r2SCAN meta-GGA predicts that FeCoP$_2$ (No. 31) has a Bader partial charge averaged over Fe sites of 0.36 e, a Bader partial charge averaged over Co sites of 0.21 e and a Bader partial charge averaged over P sites of -0.28 e.

r2SCAN+rVV10 shifted to the HSE06 gap predicts that KNaThBr$_6$ (No. 163) has a lowest photon energy with direct absorption coefficient α$_{dir}$ ≥ 1 μm⁻¹ of 5.77 eV, a computed energy difference ΔE (absorption onset minus band gap) of 0.09 eV, a lowest photon energy with direct absorption coefficient α$_{dir}$ ≥ 10 μm⁻¹ of 5.82 eV, an α at 589 nm (direct transitions only) of 0.00 per μm and a theoretical maximum power conversion efficiency of a 0.5 μm thick solar cell from direct absorption of 0.0 %.

r2SCAN+rVV10 gives Ba3PdAs2 (Pnma) a cell volume per atom of 31 Å3/atom.

r2SCAN meta-GGA gives MgPd$_2$Cu$_2$ (No. 12) a shortest Cu–Cu distance of 2.51 Å, a closest Pd–Cu contact distance of 2.62 Å and a closest Mg–Pd contact distance of 2.65 Å.